DFT results

* N vacancy close to the SiO2/GaN interface for the two polar orientations of GaN, 3.2 Å into the GaN from interface 2, the N face, (000-1), of GaN against SiO2, at a site bonded to 4 Ga, Fermi level at the VBM of GaN, against N2 molecules: HISS (remark: one site in one model; not checked against measurements) formation energy (charge +1) 0.86 eV, formation energy (charge 0) 4.37 eV, formation energy (charge -1) 7.76 eV
* SiHI2 adsorbed on Ru/Si-terminated CsCl-type RuSi(110) precovered with 12.3 O per nm², 0.97 nm² cell: r²SCAN+rVV10//rev-vdW-DF2 (remark: the same calculation in rev-vdW-DF2 missed its lab check on clean surfaces; the surface itself rearranges; the layer rearranges into a lower form than its reference; the search may have missed a lower arrangement of the layer; may include a further rebuilding of the surface) formation energy (against HI(g), SiH4(g) and H2(g)) -1.91 eV, change in adsorption energy from the clean surface (positive if weaker) 1.73 eV
* a-In–Ga–Zn–O with cation ratio In:Ga:Zn = 2:1:3, O atom (bonded to 2 In and 1 Zn; 3.75 Å from the defect) at an O vacancy holding one H (charge -1; as H on metal; the missing O was bonded to 2 In and 2 Zn; nearest metals Zn at 1.7 Å, In at 1.8 Å, Zn at 2.0 Å, In at 2.4 Å and In at 3.5 Å): HSE06 on r²SCAN geometries (remark: such values missed their lab check; a learned potential made the glass; it may ionize in a larger cell; metals trap two of the electrons, and in HSE06 such forms are almost never as stable as charge +1) quadrupole coupling C_Q of ¹⁷O -5.14 MHz
* SiO2 on the polar planes of SiC (4H polytype), Si atom (bonded to 3 O at 1.64 to 1.66 Å and 1 Si at 2.59 Å; 1.9 Å from the defect's centre; 2.1 Å into the amorphous SiO2 from the interface at the Si face (0001) of 4H-SiC) at an O vacancy with added F (charge -1; 0.8 Å into the amorphous SiO2 from the interface at the Si face (0001) of 4H-SiC) in a stack: r²SCAN ΔSCF on HSE06 geometries (remark: atoms' shifts narrowly missed their lab check; one small model of the interface; the passivant doesn't stay bonded at the defect; the frozen core made Si's shifts 12% too large in test molecules; includes this model's interface dipole) core-level Si 2p binding-energy shift (relative to the mean line inside the 4H-SiC without the defect) 1.03 eV